Compound & Symmetry & Case & Functional & Remark & Result \\
\hline
AuGeAs & R3m & - & GGA-PBEsol & doubtful & mean electronic relative permittivity 14.09; long-wavelength refractive index (mean over directions) 3.753 \\
Cu3Si2 & R-3m & - & PET-OMAD-S (machine-learned potential) & - & lowest optical phonon at the zone centre (negative if imaginary) 89.36 cm⁻¹ \\
Ta4SiC2As & P-6m2 & - & GGA-PBEsol & - & density of states within about 0.2 eV of the Fermi level 0.283 states/eV per atom; shear modulus (Hill average) 135.8 GPa; Young's modulus (Hill average) 342.5 GPa; elastic constant C11 362.1 GPa; elastic constant C12 146.2 GPa; elastic constant C13 189.4 GPa \\
CoNaF6 & R-3 & in the unit cell of NaIrF6 & r2SCAN+rVV10 & - & computed band gap 0.0 eV \\